gaseous InHMe2, name: hydridodimethylindium by binary-encounter-Bethe (BEB) theory on G0W0 levels//ωB97X-D3(BJ) (remark: not checked against measurements) -> total electron-impact ionization cross section at 70 eV 11.6 Å², total electron-impact ionization cross section at 100 eV 11.3 Å², total electron-impact ionization cross section at 200 eV 9.01 Å², total electron-impact ionization cross section at 500 eV 5.40 Å², total electron-impact ionization cross section at 1000 eV 3.31 Å²